First-principles data

HfTiB4 (space group Pmmm)
functional: PBEsol
formation enthalpy: -1.08 eV atom⁻¹

TaO (space group R-3m)
functional: r²SCAN
remark: without LO-TO splitting
ω_max(Γ): 346 1/cm

HgCd3Se2Te2 (space group Amm2)
functional: PET-MAD-S 1.6 (machine-learned potential)
cell volume per atom: 32.2 Å³/atom

La2S2Te (space group Immm)
functional: PET-OMAD-S (machine-learned potential)
cell volume per atom: 35.3 Å³/atom

YLi5F8 (space group I-4m2)
functional: HSE06
lowest optical phonon frequency at Γ (imaginary shown as negative): 34.41 1/cm

AcZn2VN4 (space group I-42m), [001] axis strained uniaxially by +2%
functional: r²SCAN
remark: without LO-TO splitting
ω_max(Γ): 792 1/cm

WAl5 (space group P6322)
functional: PBEsol
resistivity ρ at 300 K: 11.4 micro-ohm cm

Zr2WTa3 (space group R-3m)
functional: r²SCAN
ρ0λ along c: 9.056 10⁻¹⁶ Ω m²

Ba2SrPbPt2O6 (space group Cm), ε_biax = -1.6% in the (010) plane
functional: HSE06
strain energy: 5.116 meV per atom
average in-plane stress (σxx + σyy)/2 (tensile > 0): -3.257 GPa

Sc2SnSe (space group R-3m), on the lattice of Sc2GeSe
functional: r2SCAN-L
average DOS within approximately ±0.2 eV of the Fermi level: 0.357 states/eV per atom
⟨vF⟩: 4.404 10⁵ m/s

Ag2CuSbTe4 (space group I-42m)
functional: PBEsol
cell volume per atom: 30.3 Å³/atom

Ga2Te4S (space group C2/m)
functional: HSE06+D3(BJ)
cell volume per atom: 27.3 Å³/atom

InSn3 (space group I4/mmm)
functional: AM05
⟨vF⟩: 12.72 10⁵ m/s
intraband plasma frequency ωp (isotropic average): 9.959 eV
intraband plasma energy for polarisation parallel to the basal plane: 9.634 eV
Drude plasma frequency for light polarized along c: 10.58 eV
(ρλ)_avg over directions: 7.261 10⁻¹⁶ Ω m²
basal-plane resistivity scaling figure of merit (ρ0λ): 7.757 10⁻¹⁶ Ω m²

Cu5In (space group P-62m)
functional: LDA
cell volume per atom: 12.4 Å³/atom

WCoGe (space group P63mc)
functional: PBEsol
C33: 276.4 GPa
C44: 74.72 GPa
intraband plasma frequency ωp (isotropic average): 3.275 eV
intraband plasma energy for polarisation parallel to the basal plane: 3.006 eV
Drude plasma frequency for light polarized along c: 3.757 eV
(ρλ)_avg over directions: 11.76 10⁻¹⁶ Ω m²

Lu4Pt4AlGa (space group C2/m)
functional: r²SCAN
formation enthalpy: -1.22 eV atom⁻¹